First-principles data

| compound | symmetry | functional | result | expt. |
|---|---|---|---|---|
| LiSc2I2Br | I4/mmm | HSE06 | calculated least direct gap 1.41 eV | - |
| VO2 | P4/nmm | HSE06 | calculated least direct gap 4.20 eV; density 3.04 g/cm³; energy above competing phases 86 meV/atom | VO2 (P21/c): density 4.65 g/cm³ |